Calculated properties

When a neutral native Mg interstitial (Mg_{i}) in Mg14InBi [P4/mmm] (supercell size: 32 atoms, reference: pure elements) is calculated with AM05 (remark: doubtful: it includes the strain energy of another functional's geometry), the formation energy is 2.01 eV.
We ran BEEF-vdW on LaRuNiAs2 [P4/nmm] and found that its mean density of states in a window of roughly ±0.2 eV centred on E_F is 0.604 states/eV per atom.
When LuSi [P21/m] is calculated with DFT-r2SCAN, the Debye temperature derived from elastic moduli is 360.5 K.
When Ag8SbAsP [C2] is calculated with DFT-HSE06, the theoretical band-gap energy is 0.00 eV.
When LaCrCl6 [Fm-3m] is calculated with r2SCAN+rVV10, the enthalpy of formation is -2.00 eV/atom.
When a Mn-on-Ir substitution (Mn_{Ir}) (site 3 of 3) in WIr2Co [Amm2] (substituted fraction x = 1/16) is calculated with DFT-r2SCAN (remark: doubtful), the mean density of states in a window of roughly ±0.4 eV centred on E_F is 0.504 states/eV per atom, the spin polarization near E_F is 7.94 %, the net spin magnetic moment per cell is 8.17 Bohr magnetons and the maximum local spin moment is 1.378 Bohr magnetons.
We ran DFT-PBEsol on an O-on-F substitution (O_{F}) (site 1 of 5) in NaHf2VF11 [C2/m] (substituted fraction x = 1/22) and found that its theoretical energy gap between occupied and unoccupied states is 0.000 eV.
We ran DFT-PBEsol on Mg3ZnGe2Si2O12 [P1] and found that its theoretical band-gap energy is 3.00 eV.
When a Fe-on-Cu substitution (Fe_{Cu}) (site 1 of 3) in Ag5Cu3 [P4mm] (substituted fraction x = 1/12) is calculated with r2SCAN+rVV10 (remark: doubtful: it includes the strain energy of another functional's geometry), the energy of substitution is 0.82 eV.
We ran DFT-PBEsol on Pb substituting for Sb (site 2 of 3) in La2Pd3AuSb4 [C222] (1 in 12) and found that its mean density of states in a window of roughly ±0.4 eV centred on E_F is 0.386 states/eV per atom.
When a neutral Te-site vacancy (V_{Te}) (site 3 of 4) in TaWSe2Te2 [P3m1] (supercell size: 36 atoms, reference: pure elements) is calculated with rev-vdW-DF2 (remark: doubtful: it includes the strain energy of another functional's geometry), the formation energy is 2.35 eV.
When a neutral Zn-site vacancy (V_{Zn}) (site 5 of 6) in MgZn6O7 [R3m] (supercell of 42 atoms) is calculated with r2SCAN+D3(BJ), the theoretical width of the largest electronic gap close to E_F is 1.161 eV and the theoretical energy gap between occupied and unoccupied states is 0.000 eV.
When a Bi-on-W substitution (Bi_{W}) in delta-WN (substituted fraction x = 1/18) is calculated with AM05, the mean density of states in a window of roughly ±0.4 eV centred on E_F is 0.393 states/eV per atom.
We ran r2SCAN+D3(BJ)-ATM on a Br-on-S substitution (Br_{S}) in a sheet of Mo2SSe2Te (Br doping level: 25%) (remark: doubtful) and found that its conduction band minimum below the vacuum level is 3.75 eV.
We ran DFT-PBEsol on a neutral Pd-site vacancy (V_{Pd}) in BaPd2Al9 [P6/mmm] (supercell of 24 atoms) and found that its mean density of states in a window of roughly ±0.4 eV centred on E_F is 0.344 states/eV per atom.
We ran DFT-PBEsol on the (110) facet of CaSc4Ni5 [P4/mmm] (slab thickness = 4.5 Å) and found that its mean density of states in a window of roughly ±0.2 eV centred on E_F is 0.799 states/eV per atom.